Simulation summary

4H-SiC, Mg at the Si position adjacent to Sc at the Si position (MgSi–ScSi), 4H polytype, charge +1, spin 2, on the hexagonal site of Si and the quasi-cubic site of Si, about Cs symmetry, nucleus: Si with 4 C at 1.86 to 1.89 Å, 5.98 Å from the atom with the most spin, mean of 2 alike by r²SCAN on HSE06 geometries (remark: the ground state is unsure) → net unpaired spin inside the atomic Voronoi polyhedron 0.002 electrons
baddeleyite-type HfO2, C at the O position adjacent to Nb at the Hf position (CO–NbHf), charge +2, spin 1/2, on the O site with 3 Hf at a mean 2.08 Å, about C1 symmetry, nucleus: Nb with 6 O at 1.99 to 2.19 Å and 1 C at 2.02 Å, part of the defect, 2.02 Å from the atom with the most spin by DD-PBE0 on HSE06 geometries → net unpaired spin inside the atomic Voronoi polyhedron 0.080 electrons